Computed values

Compound & Case & Method & Remark & ¹⁷O quadrupolar coupling constant C_Q [MHz] & Quadrupolar asymmetry parameter ηQ \\
\hline
amorphous oxide of In and Ga in the atomic ratio 1:1 & O atom (bonded to 3 In; 3.76 Å from the defect) at interstitial H (charge -1; as a hydroxyl; nearest metals Ga at 2.3 Å, Ga at 2.6 Å, In at 2.6 Å, Ga at 2.6 Å and In at 2.7 Å) & r²SCAN & such values missed their lab check; a learned potential made the glass; metals trap two of the electrons, and in HSE06 such forms are almost never as stable as charge +1; includes a lasting rearrangement of the glass & 4.89 & 0.10 \\
amorphous oxide of In and Zn in the atomic ratio 1:2 & O atom (bonded to 3 In and 1 Zn; 2.74 Å from the defect) at an O vacancy holding one H (charge -1; as H on metal; the missing O was bonded to 4 Zn; nearest metals Zn at 1.6 Å, Zn at 1.6 Å, Zn at 1.8 Å, Zn at 2.1 Å and Zn at 3.3 Å) & r²SCAN & such values missed their lab check; a learned potential made the glass; it may ionize in a larger cell; metals trap two of the electrons, and in HSE06 such forms are almost never as stable as charge +1 & -2.20 & 0.39 \\